First-principles data

Calculations on the aqueous cleavage of the Si-O bond of Si(OH)2-O in the ring Si(OH)2O(Si(OH)2O)2 (a cluster model of strained SiO2) by water (helped by H3PO4) (associative pathway, 3 additional explicit waters, etchant concentration 1 mol/L) with B3LYP-D4/C-PCM (remark: this method missed its lab check) yield a Gibbs energy rise at 25 °C (between the two points that set ωB97M-V's barrier) of 54.6 kJ/mol.
Calculations on the aqueous cleavage of the Si-Si bond of Si(SiH3)(CH3)(OH)-SiH3 (a cluster model of silicon with carbon) by F⁻ (3 further explicit waters, etchant at 1 mol/L, associative path) with B3LYP-D4/C-PCM (remark: this method missed its lab check) yield a Gibbs energy rise at 25 °C (between the two points that set ωB97M-V's barrier) of 82.3 kJ/mol.